DFT results

Ni₃Al [Pm3̄m, #221], L1₂, (111) plane, [112̄] shear direction, other stresses zero
functional: PBEsol
remark: past the first instability in PBEsol
lowest phonon frequency at 14% shear strain (small-supercell wavevectors, translational modes excluded, negative if imaginary): -0.80 THz

NbSi₂ [P6₂22, #180], C40 phase, under uniaxial tensile stress along [0001]
functional: r2SCAN
remark: past the first instability in r2SCAN
lowest vibrational frequency of a small supercell strained 17.5% in tension (rigid translations removed, imaginary shown as negative): -2.87 THz